DFT results

| Compound | Symmetry | Case | Method | Remark | Result |
|---|---|---|---|---|---|
| Sc2HfN2 | R-3m | - | r2SCAN+D3(BJ) | - | ΔHf -1.74 eV per atom |
| Ag3BiSe4 | P-43m | - | PBEsol | - | cell volume per atom 27.3 Å³/atom |
| Al2S2Se | I41md | - | HSE06 | - | electron band mass 0.39 m_0 |
| MoSeTe | Pm | - | rVV10 | - | ΔHf -0.37 eV per atom |
| Zr3Co4Zn | R-3m | - | r²SCAN | - | lowest Γ-point phonon frequency excluding acoustic modes (imaginary reported as negative) 109.6 1/cm |
| Cd2Zn3S2Se3 | R3m | - | HSE06 | - | lowest Γ-point phonon frequency excluding acoustic modes (imaginary reported as negative) 31.28 1/cm |
| ZrNi6Al | P4/mmm | - | PBEsol | - | ΔHf -0.47 eV per atom |
| WRuNi2 | I-4m2 | - | HSE12s | - | computed bandgap 0.00 eV |
| Mn2PtGe | P4/mmm | -3.6% uniaxial strain along [100] | HSE06 | - | computed bandgap 0.00 eV |
| La4Ti3O12 | R-3 | +1.5% biaxial strain in the (0001) plane | PBEsol | - | ε(0) 78.4 |
| SiGeS2Se2 | P21 | - | r2SCAN+D3(BJ) | - | volumetric mass density 3.481 g/cm^3; avg. NN distance rNN 2.200 Å; a-axis lattice constant 6.252 Å; cell parameter along the b axis 7.761 Å; lattice constant c 6.676 Å; angle β between the conventional lattice vectors a and c 108.1 deg |
| LiYTe2 | P3m1 | - | MS2 | - | ΔHf -1.37 eV per atom |
| PbGe2Br6 | C2/m | - | PBEsol | doubtful: it relaxed to a cell whose proportions differ from the given one's by over 8% | ΔHf -0.76 eV per atom |
| LaPt2Al2 | I4/mmm | - | PBEsol | doubtful | Drude plasma energy ħω_p along the c axis 4.179 eV |
| Ta2NiAl3 | R-3m | - | PBEsol+DMFT | - | highest long-lived on-site d-electron moment in the paramagnetic (PM) phase 0.057 μ_B; maximum instantaneous local moment of a d shell 0.990 μ_B; mass enhancement factor 1.070 |
| NbVCu8 | Cmmm | - | PBEsol | - | compression modulus 172 GPa |
| V2TiSiC4 | P3m1 | - | LDA | - | N(E) within ~0.2 eV of EF 0.540 states/eV per atom |
| Rh2PtCuAl4 | C222 | - | LDA | - | cell volume per atom 13.3 Å³/atom |
| SrMg3Cu2 | P6/mmm | - | PBEsol | without LO-TO splitting | highest optical phonon frequency at Γ 329 1/cm |
| La2Ga3Ge | Pmm2 | - | HSE06 | - | cell volume per atom 23.5 Å³/atom |
| Mg6PtGa2 | P-62m | - | TPSS | - | N(E) within ~0.2 eV of EF 0.333 states/eV per atom |
| Ti2NiB2 | P4/mbm | on the lattice of Ti2RuB2 | vdW-DF-cx | - | N(E) within ~0.2 eV of EF 0.877 states/eV per atom |
| Ti6HfNb2In3 | Cmmm | - | r²SCAN | - | ΔHf -0.17 eV per atom |
| L12 Fe3Ga | - | -1% biaxial strain in the (001) plane | r²SCAN | - | lowest Γ-point phonon frequency excluding acoustic modes (imaginary reported as negative) 198.8 1/cm |